| Crystal | Symmetry | System | Functional | Remark | Result |
|---|---|---|---|---|---|
| tetragonal HfSiO4 (hafnium(IV) silicate) | I4_1/amd, no. 141 | As_Si defect | r2SCAN with HSE06 band edges | a further charge may be stable; this method missed its lab check | maximum stable charge state 1 e; lowest stable net charge -1 e |
| hexagonal WC (tungsten monocarbide) | P-6m2, no. 187 | V_C⁰ defect | RPBE on r2SCAN geometries | not checked against measurements | formation energy relative to diamond 2.40 eV |
| the transition state of the gas-phase reaction Ru(C2H5)Cp(CO)2 + SiH(OSiH3)3 → RuHCp(CO)2 + Si(OSiH3)3(CH2CH3) | - | singlet path; second reactant: a molecular model of a hydride; surface modeled: silica | ωB97X-D3(BJ) | - | bond-breaking Ru···C distance 2.25 Å; order of the breaking ruthenium-carbon bond from Mayer analysis 0.44; bond-breaking Si···H distance 2.09 Å; order of the breaking silicon-hydrogen bond from Mayer analysis 0.16; forming Ru–H bond length 1.54 Å; MBO of the forming Ru–H bond 0.77 |
| beta-NbPd3 | - | r2SCAN-optimized geometry with lattice parameters c < a < b | LAK + Boltzmann transport with a constant mean free path | not checked against measurements | relative resistivity change in a transverse magnetic field (orbital effect, averaged over three axes, B times mean free path of 100 T nm) 1.6 %; relative resistivity change in a transverse magnetic field (orbital effect, averaged over three axes, B times mean free path of 1000 T nm) 55 %; three-axis-averaged longitudinal orbital magnetoresistance at Bλ = 100 T·nm 0.48 %; three-axis-averaged longitudinal orbital magnetoresistance at Bλ = 1000 T·nm 8.5 % |
| a-HfO2 with an OH site density of 6.7 sites/nm² | - | reaction [C6H6N]* + HfCp2Cl2 → Cl* + [C6H6N]Hf(C5H5)2Cl (HfCp2Cl2 = dichlorobis(cyclopentadienyl)hafnium) at a full inhibitor layer of aniline (bound by aniline + OH* → C6H6N* + H2O; 4.2 per nm²), less one molecule per cell,, surface cell area 1.19 nm² | rev-vdW-DF2//r2SCAN+rVV10 | not checked against measurements; one patch of a glass that a learned potential made | reaction energy before product desorption, relative to the separated reactants -0.74 eV; ΔE_r for non-interacting reactants going to non-interacting products 0.40 eV |
| Si dangling bond (two O neighbors and one Si neighbor) near the interface between SiO2 and Si0.75Ge0.25(110) pseudomorphically strained to Si | - | 1.4 Å into the amorphous SiO2 from interface 1, total charge 0, reaction: Si• + HCl → Si-Cl + H | RPBE | one path at one site in one model; not checked against measurements | energy of the initial state with respect to the neutral dangling bond plus free HCl 1.29 eV; TS energy referenced to the separated reactants, neutral dangling bond and gas-phase HCl 1.78 eV; final-state energy relative to the isolated neutral dangling bond and gas-phase HCl 1.43 eV; ΔE of reaction, isolated reactants to isolated products 1.11 eV |
| polar orthorhombic (Pca21) HfO2 with Gd on 12.5% of the cation sites, Ti on 6.25% of the cation sites and compensating vacancies on 3.12% of the O sites | - | stress-free, one quasi-random Hf26Gd4Ti2O62 cell | HSE06 | not checked against measurements; the polar phase is strongly distorted | a-axis length 5.227 Å; b-axis length 5.094 Å; unit-cell edge c 5.103 Å |
| pristine Pt(111) | - | reaction Ru(tmm)(CO)3 → C7H5O3Ru* + H* (by C-H scission; Ru(tmm)(CO)3 = tricarbonyl(trimethylenemethane)ruthenium) at a full inhibitor layer of ethanol (bound by EtOH → C2H5O* + ½ H2; 4.2 per nm²), less one molecule per cell,, surface cell area 1.67 nm², p = 10 Pa | transition-state theory on rev-vdW-DF2//r2SCAN+rVV10 | not checked against measurements; assumes that the H is carried off; with estimated vibrations | log10 of the site-normalised net rate (s⁻¹) at 150 °C, parallel reactions not considered -10.1; log10 of the site-normalised net rate (s⁻¹) at 250 °C, parallel reactions not considered -8.6; log10 of the site-normalised net rate (s⁻¹) at 350 °C, parallel reactions not considered -7.5 |
| a-InGaZnO (In:Ga:Zn = 2:2:1) | - | In atom (neighbours O at 2.01, 2.10, 2.14, 2.21, 2.39 and 2.51 Å; nearest metal Ga at 2.96 Å; 2.54 Å from the defect) at interstitial H (charge +1; as a hydroxyl; nearest metals Zn at 2.3 Å, In at 2.5 Å, Zn at 2.6 Å, In at 2.6 Å and In at 2.8 Å) | HSE06 on r2SCAN geometries | such values missed their lab check, which had only other elements; a learned potential made the glass | QCC C_Q for In-115 341 MHz; EFG tensor asymmetry 0.71 |
| (Zn, Si)-codoped w-AlN with Zn on 16.7% and Si on 16.7% of cation sites | - | (0001) film, ε_xx = ε_yy = +2%, single SQS cell (Al32Zn8Si8N48), single ferroelectric domain | r2SCAN | not checked against measurements | C11 346 GPa; C12 104 GPa; C13 100 GPa; C33 337 GPa; C44 116 GPa |
| orthorhombic Ta3N5 (tritantalum pentanitride) | Cmcm, no. 63 | C_N defect, Wyckoff position 4c, coordinated by 4 Ta at 2.14 Å on average, μ_C = 0 eV and μ_N = -1.02 eV referenced to the elemental phases | r2SCAN with HSE06 band edges | an unsure finite-size correction; a lower state may be missing; not checked against measurements | charge-state +5 formation energy (E_F at the VB maximum) -3.67 eV |
| amorphous InGaZnO4 generated with a cooling rate of 270 K/ps | - | Zn atom (bonded to 4 O; 3.85 Å from the defect) at interstitial H (charge -1; as H on metal; nearest metals Ga at 1.6 Å, Ga at 2.0 Å, In at 2.6 Å, Zn at 3.5 Å and Zn at 3.5 Å) | LAK on r2SCAN geometries | such values missed their lab check; a learned potential made the glass; usually not the lowest form at this charge | ⁶⁷Zn NMR quadrupolar coupling parameter C_Q 19.1 MHz |